- Pt2Bi3Te (P-3), Se substituting for Te, on 1 of 6 sublattice sites: AM05 N(E) within ~0.4 eV of E_F 0.457 states/eV per atom
- Y2Mo2Ge2C (100) (C2/m), 13.7-Å-thick slab: MS-B86bl N(E) within ~0.2 eV of E_F 0.448 states/eV per atom
- Sc3Ir2In3, (10-10) film, about 13 Å thick (on the ordered crystal's own axes), with Hf for the outermost Sc: r2SCAN workfunction 3.90 eV
- K4BeP2 (11-20) (R-3m), 8.3-Å-thick slab: r2SCAN ionisation energy 2.74 eV